formula, symmetry, case, theory, remark, formation energy [eV per atom]
Si4GeC3, P-43m, -, PBE+D2, -, 0.17
3R-MoSe2, -, "2D sheet, layer number N = 1", rVV10, doubtful: it includes the strain energy of another functional's geometry, -0.47
Ti3Co4Al5, Pm, -, r2SCAN, -, -0.31
SnGeSi10, Pm, -, r2SCAN, -, 0.05